formula & space group & case & method & remark & result \\
\hline
trigonal ordered Cd$_{0.5}$Hg$_{0.5}$Te & P3m1 & neutral tellurium monovacancy (V$_{\mathrm{Te}}$) (site 2 of 6), 36-atom cell, from the pure elements & DFT-r2SCAN & - & formation enthalpy 3.1 eV \\
hexagonal V$_{2}$W$_{3}$N$_{5}$ & P$\bar{6}$m2 & niobium dopant on a vanadium site (Nb$_{\mathrm{V}}$), 1 in 8 & r2SCAN+D3(BJ) & doubtful: the cells may differ in a second way, such as a distortion that only some of them made, so their differences needn't come from the stated change & substitutional energy 0.2 eV \\
monoclinic Zn$_{7}$S$_{6}$Se & Cm & neutral interstitial sulfur (S$_{\mathrm{i}}$), 28-atom cell, from the pure elements & DFT-r2SCAN & - & formation enthalpy 2.3 eV \\
trigonal FrK$_{2}$H$_{3}$ & P$\bar{3}$m1 & - & PET-MAD-S 1.6+D3(BJ) (machine-learned potential) & without LO-TO splitting & highest Γ-point phonon frequency 750 cm⁻¹ \\
monoclinic In$_{2}$GaP$_{2}$As & Cm & neutral arsenic antisite on the indium site (As$_{\mathrm{In}}$) (next to 1 As and 3 P), 36-atom cell, from the pure elements & SOGGA & doubtful: it includes the strain energy of another functional's geometry & formation enthalpy 1.8 eV \\
rhombohedral CoCl$_{3}$ (cobalt(III) chloride) & R$\bar{3}$ & 2D form, 3 layers & DFT-HSE06 & - & ionization potential 8.3 eV \\
hexagonal LiBa$_{2}$CuP$_{2}$(11$\bar{2}$0) & P$\bar{6}$m2 & 10.7 Å film & HISS & - & computed minimum direct energy gap 1.583 eV \\
tetragonal Sr$_{4}$Zn & I4/mmm & - & DFT-PBEsol & - & B$_{0}$ 17 GPa \\
Fr2WOCl5 & I4mm & (100) surface, 3.6 Å film & DFT-HSE06 & - & DOS within ~0.2 eV of E$_{F}$ 0.529 states/eV per atom \\
monoclinic AuAsTe(001) & C2/m & 6.6 Å film & r2SCAN+D3(BJ) & doubtful: it includes the strain energy of another functional's geometry & surface formation energy 0.3 J m-2 \\
monoclinic Ge$_{2}$Sb$_{4}$S$_{3}$Te$_{5}$ & Cm & copper dopant on a germanium site (Cu$_{\mathrm{Ge}}$) (site 2 of 2), 1 in 6 & CAM-B3LYP & doubtful & computed occupied-unoccupied gap 0.000 eV; total spin moment per cell 0.500 μ_B; maximum spin magnetic moment on a single atom 0.049 μ_B \\
monoclinic Ti$_{8}$ZnSb$_{2}$(001) & C2/m & 19.1 Å film & r2SCAN+D3(BJ) & - & work function φ 3.7 eV \\
LiScAuAl & F-43m & (110) surface, 6.8 Å film & DFT-r2SCAN & - & surface formation energy 1.4 J m-2 \\
rhombohedral FrLuSe$_{2}$(11$\bar{2}$0) & R$\bar{3}$m & 8.2 Å film & DFT-HSE06 & - & ionization potential 4.6 eV \\
tetragonal Mn$_{8}$Co & I4/mmm & - & PBEsol+DMFT & not the ground state & maximum long-time d-shell magnetic moment in the paramagnetic phase 0.660 μ_B; max. d-shell μ$_{inst}$ 2.120 μ_B; quasi-particle mass in units of the bare band mass 1.763 \\
Ti4GaC2 & Cmcm & neutral Ti vacancy (14-fold site), 42-atom cell, from the pure elements & DFT-HSE06 & doubtful: it includes the strain energy of another functional's geometry & formation enthalpy 4.1 eV \\
tetragonal MgLa$_{2}$Al$_{7}$ & P$\bar{4}$m2 & cadmium dopant on an aluminum site (Cd$_{\mathrm{Al}}$) (site 1 of 5), 1 in 28 & DFT (LDA) & - & DOS within ~0.4 eV of E$_{F}$ 0.467 states/eV per atom \\
Fe3Co4PdB8 & P1 & - & PET-OMat-S (machine-learned potential) & - & G$_{H}$ 123.9 GPa; Young's modulus (Voigt–Reuss–Hill average) 322.5 GPa; frequency of the highest optical mode at Γ in the computed cell 734.5 cm⁻¹; ΔH$_{mix}$ relative to CoPdB$_{2}$ (P21/c) and FeCoB$_{2}$ (P21/c) 12.86 meV per atom; VRH Poisson's ratio 0.301; longitudinal wave velocity of the polycrystalline aggregate 7.578 km/s \\
tetragonal Ru$_{2}$CuZn$_{9}$ & P4/mmm & - & PBEsol+DMFT & - & maximum long-time d-shell magnetic moment in the paramagnetic phase 0.167 μ_B; max. d-shell μ$_{inst}$ 1.318 μ_B \\
LaPd4Sn2 & I4/mcm & (101) surface, 14.6 Å film & DFT-r2SCAN & - & computed E$_{gap}$ 0.0 eV \\
tetragonal LaRhP(110) & I4$_{1}$md & 4.3 Å film & DFT-PBEsol & - & work function φ 3.0 eV \\
triclinic V$_{3}$W$_{3}$Mo & P$\bar{1}$ & iron dopant on a molybdenum site (Fe$_{\mathrm{Mo}}$), 1 in 4 & DFT-PBEsol & - & substitutional energy 0.2 eV \\
monoclinic Al$_{2}$S$_{2}$Se & C2/m & - & rev-vdW-DF2 & - & B$_{0}$ 35 GPa \\
trigonal FeCo$_{5}$Pd$_{2}$ & P3m1 & - & DFT-PBEsol & - & formation energy 0.1 eV/atom \\